AlCu (space group #123), neutral vacancy on the copper sublattice, 32-atom host supercell by PBEsol -> average DOS within approximately ±0.4 eV of the Fermi level 0.277 states/eV per atom
AuIn4 (space group #12), (100)-oriented surface, 6.0-Å-thick slab by AM05 -> average DOS within approximately ±0.2 eV of the Fermi level 0.442 states/eV per atom